Computed values

DFT (r2SCAN) gives the 180° domain wall on (010) in polar orthorhombic (Pca21) HfO2 (with the tetragonal pattern reversed and the polar layers in register, which is locally Pbca, strained across the polar axis by +1.5% along a and 0% along b) (remark: not checked against measurements) a wall energy of -6.1 mJ/m², a barrier for the whole wall to move one step (with oxygen staying in its cation tetrahedron) of 655.4 mJ/m² and a change in polarization across the wall (with oxygen staying in its cation tetrahedron) of 97.2 μC/cm². LDA on r2SCAN+rVV10 geometries gives the 180° domain wall on (010) in polar orthorhombic (Pca21) ZrO2 (under -3% biaxial strain in the plane perpendicular to the polar axis, tetragonal pattern retained, polar layers displaced by ½ unit cell) (remark: not checked against measurements) a wall energy of 292.7 mJ/m².